Computed values

RPBE gives the Nb(Ta) defect in a sheet of TaS2 (14.3% Nb) a DOS within ~0.4 eV of E_F of 0.440 states/eV per atom.
PBEsol predicts that Nb substituting for Hf (next to 2 S, 2 Se and 2 Te) in a sheet of Hf2SSe2Te (12.5% Nb) has a DOS within ~0.4 eV of E_F of 0.302 states/eV per atom.
PBEsol gives Cl substituting for Te in a sheet of HfTeS2 (25% Cl) a DOS within ~0.4 eV of E_F of 0.164 states/eV per atom.
r2SCAN gives Si substituting for Ga (next to 6 Gd and 3 Mg) in MgGdGa (P-62m) (16.7% Si) (remark: doubtful) a DOS within ~0.4 eV of E_F of 0.343 states/eV per atom and a spin polarization around the Fermi energy of 45.68 %.
r2SCAN predicts that Cu substituting for Pd in Pd (Fm-3m) (3.7% Cu) (remark: doubtful) has a DOS within ~0.4 eV of E_F of 1.457 states/eV per atom.
LDA predicts that the As(S) defect (site 1 of 4) in NbW2MoS8 (P-6m2, No. 187) (1 in 24) (remark: doubtful) has a DOS within ~0.4 eV of E_F of 0.281 states/eV per atom.
r2SCAN gives the neutral Si(Pd) defect (site 1 of 2) in Pt3PdSi2 (Amm2, No. 38) (36-atom cell) a DOS within ~0.4 eV of E_F of 0.198 states/eV per atom.
PBE+D3(BJ) predicts that a neutral Se vacancy (site 1 of 3) in TiPt2Se6 (P-3m1) (36-atom cell) has a DOS within ~0.4 eV of E_F of 0.344 states/eV per atom.
LDA predicts that the Ag(Cu) defect (site 1 of 2) in epsilon-Cu3Sn (Pmmn, No. 59) (16.7% Ag) has a DOS within ~0.4 eV of E_F of 0.246 states/eV per atom.
optB86b-vdW gives TaMoS4 (P-6m2, No. 187) a DOS within ~0.4 eV of E_F of 0.332 states/eV per atom.
LDA gives a neutral V vacancy in MoVS2Te2 (P3m1) (24-atom cell) a DOS within ~0.4 eV of E_F of 0.345 states/eV per atom, a net μ_spin per cell of 0.000 Bohr magnetons and a maximum local spin moment of 0.000 Bohr magnetons.
LAK gives YSc3B8 (P6/mmm, No. 191) a DOS within ~0.4 eV of E_F of 0.264 states/eV per atom.
r2SCAN+D3(BJ) predicts that TiMo2ReS8 (Pmm2) has a DOS within ~0.4 eV of E_F of 0.385 states/eV per atom.
PBE gives the Ge(Bi) defect in CuAu-type NaBi (6.25% Ge) a DOS within ~0.4 eV of E_F of 0.377 states/eV per atom.
PBE+D3(BJ) gives the Sb(Ta) defect in MoTaSe2S2 (P-6m2, No. 187) (11.1% Sb) (remark: doubtful: the average over energy may be far from the value at the Fermi level itself, and can even change the other way) a DOS within ~0.4 eV of E_F of 0.299 states/eV per atom.
PBEsol gives the neutral N(i) defect in HfZr5N6 (C2/m, No. 12) (24-atom cell) a DOS within ~0.4 eV of E_F of 0.267 states/eV per atom.
r2SCAN predicts that body-centered cubic Sr has a DOS within ~0.4 eV of E_F of 1.267 states/eV per atom.
r2SCAN predicts that Mn3Fe3SbP2 (P-6, No. 174) has a DOS within ~0.4 eV of E_F of 0.367 states/eV per atom, a spin polarization around the Fermi energy of 14.35 % and a maximum local spin moment of 3.237 Bohr magnetons.
r2SCAN gives epsilon-HfH2 (I4/mmm, No. 139) a DOS within ~0.4 eV of E_F of 0.183 states/eV per atom.
rev-vdW-DF2 gives the neutral H(i) defect in ordered Hf0.5Ti0.5N (P2/m, No. 10) (24-atom cell) a DOS within ~0.4 eV of E_F of 0.363 states/eV per atom.
r2SCAN gives the neutral V(Nb) defect in TiNb2MoSi8 (C222, No. 21) (24-atom cell) a DOS within ~0.4 eV of E_F of 0.325 states/eV per atom.
PBE gives Co2NiRuSi8 (Fmmm, No. 69) a DOS within ~0.4 eV of E_F of 0.351 states/eV per atom.
PBE gives a neutral Si-on-Ta antisite (site 3 of 3) in TaSiC2 (P3m1) (36-atom cell) a DOS within ~0.4 eV of E_F of 0.286 states/eV per atom.
rev-vdW-DF2 gives ordered Hf0.5Zr0.5N (P4/mmm, No. 123) a DOS within ~0.4 eV of E_F of 0.313 states/eV per atom.